Calculated properties

Fe2NbTi3 (space group P4/mmm) / DFT-PBEsol / volume per atom 13.9 A^3/atom
ordered Ta0.25Nb0.75P2 (space group P1) / DFT-r2SCAN / a 4.727 Å / b-axis length 6.586 Å / lattice constant c 6.831 Å / mass per unit volume 6.111 g cm⁻³ / mean nearest-neighbour (NN) spacing 2.456 Å / shortest bond length from Nb to its first coordination sphere 2.576 Å